Computed values

Q: What does r2SCAN+rVV10 give for Sb(0001) on top of rhombohedral trifluoride-structured AlF3(01−12) (remark: this method failed a lab check: a work of adhesion's change between two substrates)?
A: The work of interfacial separation per unit area is 0.21 J m⁻², the min(W_sep, 2γ_metal) is 0.21 J m⁻² and the Young's contact angle is 107 deg.

Q: What does r2SCAN+rVV10 give for Pnma SrGd2O4(001) on P42/mnm SnO2(110)?
A: The interface separation energy is 1.15 J m⁻², the shortest interatomic distance across the interface is 2.04 Å and the interfacial dipole energy is -0.62 eV.

Task: estimate the r2SCAN+rVV10 result for Sn(100) on top of α-MoB-structured MoB(112).
Answer: work of interfacial separation per unit area 2.05 J m⁻², min(W_sep, 2γ_metal) 1.19 J m⁻², Young's contact angle 0 deg and interface distance d_int 2.01 Å

Q: What does r2SCAN+rVV10 give for C2/m NbAs2(20-1) on Pna21 BiInO3(100) (remark: this method failed a lab check: work of separation)?
A: The interface separation energy is 1.53 J m⁻².

Task: estimate the r2SCAN+rVV10 result for P4/nmm HfSiS(001) on Fm-3m Co(100).
Answer: interface separation energy 1.80 J m⁻², shortest interatomic distance across the interface 2.31 Å and Φ(HfSiS) − Φ(Co) 0.25 eV

Q: What does r2SCAN+rVV10 give for Mg(0001) on top of β-NaFeO2-structured MgSiN2(100) (remark: this method failed its lab check)?
A: The work of interfacial separation per unit area is 1.37 J m⁻², the min(W_sep, 2γ_metal) is 1.33 J m⁻² and the Young's contact angle is 0 deg.

Task: estimate the r2SCAN+rVV10 result for Pd(001) on O-ended PdCoO2(0001) (delafossite structure).
Answer: work of interfacial separation per unit area 2.48 J m⁻², min(W_sep, 2γ_metal) 2.48 J m⁻², Young's contact angle 80 deg and interface distance d_int 1.99 Å

Q: What does r2SCAN+rVV10 give for Ti(0001) on top of ThH2-structured Pt2Si(101) (remark: this method failed its lab check)?
A: The work of interfacial separation per unit area is 4.36 J m⁻², the min(W_sep, 2γ_metal) is 4.36 J m⁻² and the Young's contact angle is 36 deg.